Calculated properties

Na4CdP2 [R-3m]; r²SCAN+rVV10; bulk modulus: 27 GPa
C12H12N4NiO4 [Fddd]; r²SCAN+rVV10; bulk modulus: 24 GPa
Ca8InGa2 [C2/m]; DFT-r2SCAN; bulk modulus: 27 GPa
Sc2TiInC [P4/mmm]; DFT-r2SCAN; bulk modulus: 117 GPa